Crystal	Space group	Theory	Result
tetragonal CaTiIr	P4/nmm, tetragonal	r²SCAN	bandwidth of hyperbolic dispersion 0.00 eV; mean imaginary part of the interband dielectric function from 800 to 2500 nm 20
α-chromium tetrafluoride	-	r2SCAN+U+rVV10 shifted to the HSE06 gap	refractive index in the long-wavelength limit 1.69; ε_inf 2.85; optical constant n at 589 nm 1.72; optical anisotropy Δn in the long-wavelength limit 0.181; double refraction for 589 nm light 0.197; Abbe number V_d 31